{"compound": "CeRu4P12", "space_group": "Im-3", "method": "B3LYP", "Ce spin moment [μ_B]": 0.94}
{"compound": "orthorhombic CaTa2O6", "method": "PBE0", "E_form [eV atom⁻¹]": -3.1}